Task: estimate the hybrid DFT (HSE06) result for BaSn(BO3)F (Pm).
Answer: theoretical band gap 2.78 eV

Task: estimate the DFT (r2SCAN) result for silver niobate (AgNbO3) (Ima2).
Answer: theoretical band gap 2.26 eV
In experiments on AgNbO3 (phase not stated), the band gap is 2.9 eV.